compound  space group  system  method  remark  result
Ba2CdTaO6  #225  (311) surface  r2SCAN+rVV10  -  surface energy 1.15 J/m2
Zn3CoS4  #215  -  r2SCAN+rVV10  -  density 4.17 g/cm³; energy above competing phases 18 meV/atom; cohesive energy 3.63 eV/atom
CsPrCuTe3  #63  (010) surface  r2SCAN+rVV10  -  work function 2.87 eV
NaHTe  #11  -  r2SCAN+rVV10  -  shear modulus 8 GPa; Young's modulus 21 GPa
La3Cu3BiSb3  #161  (12-32) surface  DFT (r2SCAN)  may be polar  surface energy 1.01 J/m2
V3SiC  Cmcm  -  DFT (r2SCAN)  -  magnetic moment 0.00 μB/atom
ZnBe3Se4  #186  temperature: 300  DFT (r2SCAN)  -  lattice thermal conductivity in its best direction at 300 K by the Boltzmann equation in r2SCAN 24.31 W/(m K); mean lattice thermal conductivity with one isotope of each element at 300 K by the Boltzmann equation in r2SCAN 25.18 W/(m K); share of the heat-carrying phonons' scattering that is by four-phonon collisions at 300 K by the Boltzmann equation in r2SCAN 5.4 %; free path beyond which half of the heat is carried at 300 K by the Boltzmann equation in r2SCAN 183.3 nm; lattice thermal conductivity along a at 300 K by the Boltzmann equation in r2SCAN 21.53 W/(m K); lattice thermal conductivity along b at 300 K by the Boltzmann equation in r2SCAN 21.53 W/(m K)
Ba3Gd4O9  R32  -  DFT (r2SCAN)  the magnetic order is undecided  largest atomic moment 6.83 μB; magnetisation 0.00 T; lead of parallel spins over the best other order -2 meV per magnetic atom